DFT results

Formula; Space group; System; Method; Remark; Result
manganese(II) hexafluorotitanate; Fm-3m; -; DFT-PBEsol; -; lowest optical-branch frequency at the BZ center (negative for an imaginary mode) -26.68 cm^-1
KGaSe3; Cmc21; -; DFT-r2SCAN; -; "ρ 4.180 g/cm3; average distance from each atom to its closest neighbor 2.635 Å; a-axis length 8.186 Å; lattice parameter b 9.896 Å; lattice parameter c 6.781 Å; average distance from Ga to its 2 nearest neighbors 2.498 Å"
Zn2STe; R3m; +2% biaxial strain parallel to (10-10); DFT-PBEsol; -; "E(ε) − E(0) 5.391 meV atom⁻¹; avg. in-plane stress (+ = tension) 2.127 GPa"
Ti6C5; C2/m; -; rev-vdW-DF2; -; density of states N(E) averaged over approximately E_F ± 0.4 eV 0.314 states/eV per atom
Pb3Ge3Si2; Pmm2; -; DFT-PBEsol; -; lowest optical-branch frequency at the BZ center (negative for an imaginary mode) 12.71 cm^-1
CaMn2As2; P21/m; -; MS0; -; total magnetic moment per atom 1.25 μB per atom
K2SnGeTe4; Fmm2; -; DFT-r2SCAN; doubtful; directional harmonic mean hole mass ⟨1/m_h*⟩⁻¹ 1.044 m_e
Ta2PtPd; Cmmm; -; r²SCAN+rVV10; -; atomic volume 16.0 Å3/atom